Simulation summary

We ran r²SCAN+rVV10 on IrNiSn4 (P4/mmm) and found that its theoretical energy band gap is 0.0 eV.
When a neutral Te monovacancy (site 1 of 5) in MgCd5SeTe5 (Pm, no. 6) (periodic cell with 24 atoms) is calculated with DD-PBE0, the theoretical largest E_g near the Fermi energy is 1.688 eV and the theoretical E_LUMO − E_HOMO is 1.688 eV.